Computed values

ordered Sr2In0.5Ga0.5 [P-1, no. 2]; DFT (r2SCAN); V_zz at the In nucleus 11.7 ×10²¹ V/m²; EFG asymmetry parameter η at the In site 0.68; In quadrupolar coupling magnitude 219 MHz; highest NQR transition frequency for In 35.1 MHz; V_zz at the Ga nucleus 5.29 ×10²¹ V/m²; EFG asymmetry parameter η at the Ga site 0.94
Zr3Ir2PdZnGa2 [Amm2, no. 38]; DFT (r2SCAN); V_zz at the Ir nucleus 39.6 ×10²¹ V/m²; EFG asymmetry parameter η at the Ir site 0.02; Ir quadrupolar coupling magnitude 782 MHz; highest NQR transition frequency for Ir 391 MHz
Sc5Pd4Au [P4/mmm, no. 123]; DFT (r2SCAN); V_zz at the Au nucleus -1.31 ×10²¹ V/m²; EFG asymmetry parameter η at the Au site 0.00; Au quadrupolar coupling magnitude 17.3 MHz; highest NQR transition frequency for Au 8.66 MHz
Ba3SrFe2O9 [P-3m1]; r2SCAN + SOC; m_L(Fe) with spins along the c direction 0.005 μB; iron orbital moment m_orb for S ∥ a 0.007 μB
Rb3AgSi4 [Pmmn, no. 59]; r2SCAN shifted to the HSE06 gap; absorption coefficient at 589 nm from direct transitions 10 per μm
CoNi2 [Pnma, no. 62]; r2SCAN + SOC; MAE density 0.46 MJ/m³; anisotropy energy E_ani 0.030 meV per magnetic atom; μ₀H_a 0.95 T; magnetic hardness parameter κ 0.62; theoretical maximum energy product 295 kJ/m³
La6CoIrIn2 [I4/mmm, no. 139], iridium-193 Mössbauer spectra; DFT (r2SCAN); ΔE_Q(Ir) 1.05 mm/s; V_zz at the Ir nucleus 6.84 ×10²¹ V/m²; EFG asymmetry parameter η at the Ir site 0.00
enargite-type copper(I) tetrathiophosphate, on the r2SCAN structure; G0W0 and the Wannier-Mott model, for the lowest exciton, which may be dark or indirect (remark: with the binding by the Wannier–Mott model); calculated optical (excitonic) gap 2.19 eV
BaGaCr2O8 [P-3, no. 147]; hybrid DFT (HSE06); calculated electronic band gap 0.60 eV
amorphous TeO2, interstitial C, mean over sites; hybrid DFT (HSE06) (remark: this method missed its lab check; a learned potential made the glass; only 3 of 6 sites gave a value; often inside a band); vertical charge transition level above the VBM, charge +3 to +4 -0.22 eV; vertical charge transition level below the CBM, charge +3 to +4 4.13 eV
Ti2V4O9 [P-3c1, no. 165]; r2SCAN+U shifted to the HSE06 gap; absorption coefficient at 589 nm from direct transitions 37 per μm
tetragonal BiOCl(001)/cubic MgRh2O4(100) heterointerface; r2SCAN+rVV10 with HSE06 band edges (remark: this method missed its lab check); valence band offset of BiOCl with respect to MgRh2O4 -2.54 eV; conduction band offset of BiOCl with respect to MgRh2O4 -2.42 eV
Ca2PtBi [P4/mmm]; r2SCAN+rVV10; V_zz at the Pt nucleus 10.1 ×10²¹ V/m²; EFG asymmetry parameter η at the Pt site 0.00
La6Ir3Au [P2_1/m, no. 11], gold-197 Mössbauer spectra; DFT (r2SCAN); ΔE_Q(Au) -1.32 mm/s; V_zz at the Au nucleus -11.7 ×10²¹ V/m²; EFG asymmetry parameter η at the Au site 0.64
a-Al25Si12.5O62.5 (at.%), Cr_{Si} defect, mean over sites; hybrid DFT (HSE06) (remark: this method failed its lab check; a learned potential made the glass; HSE06 spreads holes too much in silica; the carrier often lies away from the defect); (2+/+) defect level above the top of the valence band 0.14 eV
Zr2MnIr3 [R-3m], 193Ir Mössbauer spectrum; DFT (r2SCAN); ΔE_Q(Ir) -3.28 mm/s; V_zz at the Ir nucleus -20.6 ×10²¹ V/m²